L12 HfAl<sub>3</sub>, (100) surface, top layer HfAl, then 2 Al and, on the other side, top layer 2 Al, then HfAl
functional: DFT-r2SCAN
average surface energy: 1.57 J m-2
average isotropic surface stress (positive = tensile): 2.4 N/m